An O atom (bonded to 1 In and 2 Ga; 1.64 Å from the defect) at interstitial H (charge +1; as a hydroxyl; nearest metals Ga at 2.2 Å, Ga at 2.4 Å, Ga at 2.5 Å, In at 2.9 Å and Ga at 3.3 Å) in amorphous In-Ga oxide (In:Ga = 1:2) was studied in r2SCAN (remark: not checked against measurements; a learned potential made the glass; without the cell's charged background, about 0.2 eV higher per unit of positive charge; with the core hole its sign may differ), where its initial-state ΔBE(O 1s) vs. the O mean in the defect-free film equals -0.23 eV and its initial-state oxygen 1s core-electron binding energy minus that of the same atom without the defect equals 0.44 eV.
Within r2SCAN, an O atom (bonded to 4 Zn; 3.77 Å from the defect) at interstitial H (charge -1; as a hydroxyl; nearest metals Ga at 2.5 Å, Zn at 2.6 Å, Ga at 2.7 Å, Zn at 2.7 Å and Zn at 2.7 Å) in amorphous Ga-Zn oxide (Ga:Zn = 1:2) (remark: not checked against measurements; a learned potential made the glass; metals trap two of the electrons, and in HSE06 such forms are almost never as stable as charge +1; without the cell's charged background, about 0.2 eV higher per unit of positive charge; with the core hole its sign may differ) is found to have an initial-state ΔBE(O 1s) vs. the O mean in the defect-free film of -0.13 eV and an initial-state oxygen 1s core-electron binding energy minus that of the same atom without the defect of -0.05 eV.
Within r2SCAN, an O atom (bonded to 4 Zn; 2.90 Å from the defect) at interstitial H (charge -1; as H on metal; nearest metals Zn at 1.6 Å, Zn at 1.7 Å, In at 2.9 Å, In at 2.9 Å and Zn at 3.0 Å) in a-In–Ga–Zn–O with cation ratio In:Ga:Zn = 1:1:4 (remark: not checked against measurements; a learned potential made the glass; usually not the lowest form at this charge; without the cell's charged background, about 0.2 eV higher per unit of positive charge; with the core hole its sign may differ) is found to have an initial-state ΔBE(O 1s) vs. the O mean in the defect-free film of -0.35 eV and an initial-state oxygen 1s core-electron binding energy minus that of the same atom without the defect of 0.04 eV.
An O atom (bonded to 1 Ga and 2 Zn; to 1 Ga and 3 Zn without the defect; 2.42 Å from the defect) at interstitial H (charge +1; as a hydroxyl; nearest metals Zn at 2.3 Å, Zn at 2.4 Å, Zn at 2.4 Å, Zn at 2.6 Å and Ga at 3.6 Å) in gallium zinc oxide (amorphous, 1 Ga per 1 Zn) was studied in r2SCAN (remark: not checked against measurements; a learned potential made the glass; without the cell's charged background, about 0.2 eV higher per unit of positive charge; with the core hole its sign may differ), where its initial-state ΔBE(O 1s) vs. the O mean in the defect-free film equals -0.14 eV and its initial-state oxygen 1s core-electron binding energy minus that of the same atom without the defect equals -0.09 eV.
Within r2SCAN, an O atom (bonded to 1 In and 2 Ga; 2.82 Å from the defect) at interstitial H (charge -1; as a hydroxyl; nearest metals Ga at 2.4 Å, Zn at 2.6 Å, In at 2.8 Å, Ga at 3.0 Å and Ga at 3.1 Å) in a-In–Ga–Zn–O with cation ratio In:Ga:Zn = 2:3:1 (remark: not checked against measurements; a learned potential made the glass; metals trap two of the electrons, and in HSE06 such forms are almost never as stable as charge +1; includes a lasting rearrangement of the glass; without the cell's charged background, about 0.2 eV higher per unit of positive charge; with the core hole its sign may differ) is found to have an initial-state ΔBE(O 1s) vs. the O mean in the defect-free film of -0.33 eV and an initial-state oxygen 1s core-electron binding energy minus that of the same atom without the defect of 0.07 eV.
An O atom (neighbours Ga at 1.86 Å (which has 4 O), Ga at 1.96 Å (3 O), In at 2.14 Å (6 O); 2.28 Å from the defect) at an O vacancy (charge 0; the missing O was bonded to 3 Ga; nearest metals Ga at 1.2 Å, Ga at 1.7 Å, Ga at 3.0 Å, Zn at 3.1 Å and Ga at 3.5 Å) in amorphous In-Ga-Zn oxide (In:Ga:Zn = 1:4:1) was studied in r2SCAN (remark: not checked against measurements; a learned potential made the glass; with the core hole its sign may differ), where its initial-state ΔBE(O 1s) vs. the O mean in the defect-free film equals 0.41 eV and its initial-state oxygen 1s core-electron binding energy minus that of the same atom without the defect equals 0.29 eV.
Within r2SCAN, an O atom (bonded to 2 Ga and 1 Zn; 2.74 Å from the defect) at an O vacancy (charge 0; the missing O was bonded to 2 Ga and 1 Zn; nearest metals Ga at 1.5 Å, Ga at 1.6 Å, Zn at 1.6 Å, Zn at 3.7 Å and Ga at 3.8 Å) in gallium zinc oxide (amorphous, 2 Ga per 1 Zn) (remark: not checked against measurements; a learned potential made the glass; with the core hole its sign may differ) is found to have an initial-state ΔBE(O 1s) vs. the O mean in the defect-free film of 0.09 eV and an initial-state oxygen 1s core-electron binding energy minus that of the same atom without the defect of 0.09 eV.
Within r2SCAN, an O atom (bonded to 2 In and 2 Zn; 3.90 Å from the defect) at interstitial H (charge +1; as a hydroxyl; nearest metals Zn at 2.4 Å, Zn at 2.4 Å, Zn at 2.6 Å, Zn at 2.6 Å and In at 2.6 Å) in indium zinc oxide (amorphous, 1 In per 3 Zn) (remark: not checked against measurements; a learned potential made the glass; without the cell's charged background, about 0.2 eV higher per unit of positive charge; with the core hole its sign may differ) is found to have an initial-state ΔBE(O 1s) vs. the O mean in the defect-free film of 0.12 eV and an initial-state oxygen 1s core-electron binding energy minus that of the same atom without the defect of 0.02 eV.
An O atom (of a hydroxyl; neighbours In at 2.17 Å (which has 6 O), In at 2.20 Å (6 O), In at 2.44 Å (6 O); H at 1.020 Å; 1.02 Å from the defect) at interstitial H (charge +1; as a hydroxyl; nearest metals In at 2.5 Å, In at 2.6 Å, In at 2.8 Å, Ga at 2.8 Å and In at 3.1 Å) in indium gallium oxide (amorphous, 2 In per 1 Ga) was studied in r2SCAN (remark: not checked against measurements; a learned potential made the glass; without the cell's charged background, about 0.2 eV higher per unit of positive charge; with the core hole its sign may differ), where its initial-state ΔBE(O 1s) vs. the O mean in the defect-free film equals 0.69 eV and its initial-state oxygen 1s core-electron binding energy minus that of the same atom without the defect equals 1.32 eV.
Within r2SCAN, an O atom (bonded to 1 In and 2 Zn; 2.83 Å from the defect) at an O vacancy holding one H (charge -1; as H on metal; the missing O was bonded to 3 In and 1 Ga; nearest metals In at 2.2 Å, In at 2.6 Å, Ga at 2.7 Å, In at 2.8 Å and In at 3.3 Å) in a-In–Ga–Zn–O with cation ratio In:Ga:Zn = 5:1:6 (remark: not checked against measurements; a learned potential made the glass; it may ionize in a larger cell; metals trap two of the electrons, and in HSE06 such forms are almost never as stable as charge +1; without the cell's charged background, about 0.2 eV higher per unit of positive charge; with the core hole its sign may differ) is found to have an initial-state ΔBE(O 1s) vs. the O mean in the defect-free film of -0.44 eV and an initial-state oxygen 1s core-electron binding energy minus that of the same atom without the defect of 0.10 eV.
Within r2SCAN, an O atom (bonded to 3 In and 1 Zn; 3.32 Å from the defect) at an O vacancy (charge 0; the missing O was bonded to 2 In and 2 Zn; nearest metals Zn at 1.5 Å, In at 1.9 Å, In at 2.0 Å, Zn at 2.9 Å and Zn at 3.5 Å) in a-In–Ga–Zn–O with cation ratio In:Ga:Zn = 5:1:3 (remark: not checked against measurements; a learned potential made the glass; the structure isn't a minimum in HSE06; with the core hole its sign may differ) is found to have an initial-state ΔBE(O 1s) vs. the O mean in the defect-free film of 0.30 eV and an initial-state oxygen 1s core-electron binding energy minus that of the same atom without the defect of -0.07 eV.
An O atom (bonded to 3 Ga; 3.37 Å from the defect) at interstitial H (charge -1; as H on metal; nearest metals Ga at 1.5 Å, Ga at 2.7 Å, Ga at 2.8 Å, Ga at 3.2 Å and Zn at 3.4 Å) in gallium zinc oxide (amorphous, 5 Ga per 1 Zn) was studied in r2SCAN (remark: not checked against measurements; a learned potential made the glass; usually not the lowest form at this charge; without the cell's charged background, about 0.2 eV higher per unit of positive charge; with the core hole its sign may differ), where its initial-state ΔBE(O 1s) vs. the O mean in the defect-free film equals 0.45 eV and its initial-state oxygen 1s core-electron binding energy minus that of the same atom without the defect equals 0.08 eV.
Within r2SCAN, an O atom (bonded to 3 In; 2.35 Å from the defect) at an O vacancy (charge +2; the missing O was bonded to 4 In; nearest metals In at 2.1 Å, In at 2.3 Å, In at 2.5 Å, In at 2.6 Å and In at 3.3 Å) in amorphous In-Zn oxide (In:Zn = 2:1) (remark: not checked against measurements; a learned potential made the glass; without the cell's charged background, about 0.2 eV higher per unit of positive charge; with the core hole its sign may differ) is found to have an initial-state ΔBE(O 1s) vs. the O mean in the defect-free film of -0.19 eV and an initial-state oxygen 1s core-electron binding energy minus that of the same atom without the defect of 0.43 eV.
Within r2SCAN, an O atom (neighbours Zn at 1.92 Å (which has 3 O), Zn at 1.99 Å (4 O), Zn at 2.00 Å (4 O), Zn at 2.06 Å (3 O); 2.91 Å from the defect) at an O vacancy holding two H (charge 0; as two H on metals; the missing O was bonded to 2 Ga and 1 Zn; nearest metals Ga at 1.8 Å, Zn at 2.0 Å, Ga at 2.8 Å, Zn at 3.2 Å and Zn at 3.3 Å) in amorphous Ga-Zn oxide (Ga:Zn = 1:5) (remark: not checked against measurements; a learned potential made the glass; includes a lasting rearrangement of the glass; with the core hole its sign may differ) is found to have an initial-state ΔBE(O 1s) vs. the O mean in the defect-free film of 0.79 eV and an initial-state oxygen 1s core-electron binding energy minus that of the same atom without the defect of 0.65 eV.
Within r2SCAN, an O atom (bonded to 4 In; to 3 In without the defect; 3.57 Å from the defect) at interstitial H (charge -1; as H on metal; nearest metals In at 1.8 Å, In at 2.1 Å, In at 2.3 Å, In at 2.8 Å and In at 3.5 Å) in indium gallium oxide (amorphous, 3 In per 1 Ga) (remark: not checked against measurements; a learned potential made the glass; usually not the lowest form at this charge; without the cell's charged background, about 0.2 eV higher per unit of positive charge; with the core hole its sign may differ) is found to have an initial-state ΔBE(O 1s) vs. the O mean in the defect-free film of -0.09 eV and an initial-state oxygen 1s core-electron binding energy minus that of the same atom without the defect of 0.32 eV.
Within r2SCAN, an O atom (bonded to 2 Ga and 1 Zn; 2.64 Å from the defect) at interstitial H (charge -1; as H on metal; nearest metals Ga at 1.6 Å, In at 2.1 Å, Zn at 2.9 Å, Zn at 3.4 Å and Zn at 3.4 Å) in a-In–Ga–Zn–O with cation ratio In:Ga:Zn = 1:2:1 (remark: not checked against measurements; a learned potential made the glass; usually not the lowest form at this charge; includes a lasting rearrangement of the glass; without the cell's charged background, about 0.2 eV higher per unit of positive charge; with the core hole its sign may differ) is found to have an initial-state ΔBE(O 1s) vs. the O mean in the defect-free film of -0.15 eV and an initial-state oxygen 1s core-electron binding energy minus that of the same atom without the defect of -0.11 eV.
Within r2SCAN, an O atom (bonded to 1 In and 2 Ga; 2.56 Å from the defect) at an O vacancy (charge +2; the missing O was bonded to 1 In and 2 Ga; nearest metals Ga at 2.1 Å, Ga at 2.4 Å, In at 2.5 Å, Ga at 3.6 Å and Ga at 3.6 Å) in amorphous In-Ga oxide (In:Ga = 1:5) (remark: not checked against measurements; a learned potential made the glass; includes a lasting rearrangement of the glass; without the cell's charged background, about 0.2 eV higher per unit of positive charge; with the core hole its sign may differ) is found to have an initial-state ΔBE(O 1s) vs. the O mean in the defect-free film of -0.23 eV and an initial-state oxygen 1s core-electron binding energy minus that of the same atom without the defect of -0.14 eV.
Within r2SCAN, an O atom (bonded to 4 In; 3.58 Å from the defect) at interstitial H (charge +1; as a hydroxyl; nearest metals Zn at 2.4 Å, In at 2.5 Å, Zn at 2.5 Å, Ga at 2.6 Å and Zn at 2.7 Å) in amorphous In-Ga-Zn oxide (In:Ga:Zn = 3:2:1) (remark: not checked against measurements; a learned potential made the glass; without the cell's charged background, about 0.2 eV higher per unit of positive charge; with the core hole its sign may differ) is found to have an initial-state ΔBE(O 1s) vs. the O mean in the defect-free film of 0.08 eV and an initial-state oxygen 1s core-electron binding energy minus that of the same atom without the defect of 0.08 eV.
Within r2SCAN, an O atom (bonded to 1 In and 3 Zn; 2.61 Å from the defect) at interstitial H (charge +1; as a hydroxyl; nearest metals Zn at 2.4 Å, Zn at 2.4 Å, Zn at 2.5 Å, Zn at 2.8 Å and Zn at 2.8 Å) in amorphous In-Zn oxide (In:Zn = 1:5) (remark: not checked against measurements; a learned potential made the glass; without the cell's charged background, about 0.2 eV higher per unit of positive charge; with the core hole its sign may differ) is found to have an initial-state ΔBE(O 1s) vs. the O mean in the defect-free film of 0.31 eV and an initial-state oxygen 1s core-electron binding energy minus that of the same atom without the defect of -0.01 eV.
Within r2SCAN, an O atom (bonded to 1 Ga and 2 Zn; 3.15 Å from the defect) at an O vacancy with one H 2.8 Å away (charge -1; as H on metal; the missing O was bonded to 2 Ga and 2 Zn; the metals nearest to the vacant site are Ga at 1.5 Å, Ga at 1.6 Å, Zn at 2.5 Å, Zn at 2.8 Å and Ga at 3.6 Å) in amorphous InGaZnO4 of low density (5.24 g/cm³) (remark: not checked against measurements; a learned potential made the glass; metals trap two of the electrons, and in HSE06 such forms are almost never as stable as charge +1; without the cell's charged background, about 0.2 eV higher per unit of positive charge; with the core hole its sign may differ) is found to have an initial-state ΔBE(O 1s) vs. the O mean in the defect-free film of -0.69 eV and an initial-state oxygen 1s core-electron binding energy minus that of the same atom without the defect of -0.18 eV.
Within r2SCAN, an O atom (bonded to 1 In and 3 Zn; 3.04 Å from the defect) at an O vacancy (charge +2; the missing O was bonded to 2 In and 1 Zn; nearest metals Zn at 2.3 Å, In at 2.5 Å, In at 2.9 Å, Zn at 3.2 Å and In at 3.2 Å) in indium zinc oxide (amorphous, 5 In per 1 Zn) (remark: not checked against measurements; a learned potential made the glass; without the cell's charged background, about 0.2 eV higher per unit of positive charge; with the core hole its sign may differ) is found to have an initial-state ΔBE(O 1s) vs. the O mean in the defect-free film of 0.57 eV and an initial-state oxygen 1s core-electron binding energy minus that of the same atom without the defect of 0.30 eV.
Within r2SCAN, an O atom (bonded to 2 In and 2 Zn; 2.86 Å from the defect) at an O vacancy with one H 2.0 Å away (charge -1; as H on metal; the missing O was bonded to 1 In and 3 Zn; the metals nearest to the vacant site are In at 1.6 Å, Zn at 1.9 Å, Zn at 2.1 Å, Zn at 2.6 Å and Zn at 3.3 Å) in indium zinc oxide (amorphous, 1 In per 1 Zn) (remark: not checked against measurements; a learned potential made the glass; it may ionize in a larger cell; metals trap two of the electrons, and in HSE06 such forms are almost never as stable as charge +1; without the cell's charged background, about 0.2 eV higher per unit of positive charge; with the core hole its sign may differ) is found to have an initial-state ΔBE(O 1s) vs. the O mean in the defect-free film of -0.29 eV and an initial-state oxygen 1s core-electron binding energy minus that of the same atom without the defect of -0.03 eV.
Within r2SCAN, an O atom (bonded to 2 In and 1 Ga; 3.06 Å from the defect) at interstitial H (charge -1; as H on metal; nearest metals Zn at 1.7 Å, In at 2.0 Å, In at 2.8 Å, Zn at 3.1 Å and Ga at 3.4 Å) in a-In–Ga–Zn–O with cation ratio In:Ga:Zn = 1:1:2 (remark: not checked against measurements; a learned potential made the glass; usually not the lowest form at this charge; without the cell's charged background, about 0.2 eV higher per unit of positive charge; with the core hole its sign may differ) is found to have an initial-state ΔBE(O 1s) vs. the O mean in the defect-free film of -0.18 eV and an initial-state oxygen 1s core-electron binding energy minus that of the same atom without the defect of -0.24 eV.
An O atom (bonded to 3 Ga; 3.37 Å from the defect) at an O vacancy with one H 2.1 Å away (charge -1; as H on metal; the missing O was bonded to 3 Ga; the metals nearest to the vacant site are Ga at 1.4 Å, Ga at 1.6 Å, Ga at 2.2 Å, Ga at 3.2 Å and Ga at 3.6 Å) in amorphous-phase Ga2O3 was studied in r2SCAN (remark: not checked against measurements; a learned potential made the glass; metals trap two of the electrons; without the cell's charged background, about 0.2 eV higher per unit of positive charge; with the core hole its sign may differ), where its initial-state ΔBE(O 1s) vs. the O mean in the defect-free film equals -0.13 eV and its initial-state oxygen 1s core-electron binding energy minus that of the same atom without the defect equals -0.04 eV.